Calculated properties

With DFT-PBEsol, we obtain for the barium aluminum copper arsenide BaAlCuAs2 (I-4m2, tetragonal) a density of states within about 0.2 eV of the Fermi energy of 0.121 states/eV per atom, a G_VRH of 30.50 GPa, a Young's modulus (Voigt–Reuss–Hill average) of 78.82 GPa, a c11 of 138.1 GPa, a c12 of 24.61 GPa and a c13 of 36.09 GPa.